Ta2HfNbV2C4 [Pm, no. 6] (1 + 1 superlattice) was studied in MACE-MPA-0 (machine-learned potential), where its VRH shear modulus G equals 109.7 GPa, its Hill Young's modulus E_H equals 287.3 GPa, its ν_H equals 0.309, its longitudinal sound velocity v_l (polycrystalline) equals 6.128 km/s, its v_t (polycrystal) equals 3.221 km/s and its Debye temperature from elastic constants equals 464.6 K.
Within GGA-PBEsol, InGaSeS [P2_1, no. 4] (2 + 2 superlattice) is found to have a mass density of 5.502 g/cm³, a mean nearest-neighbour distance of 2.484 angstrom, a unit-cell parameter a of 7.781 angstrom, a b-axis lattice constant of 4.390 angstrom, a lattice parameter c of 10.45 angstrom and a β (conventional cell) of 90.01 degrees.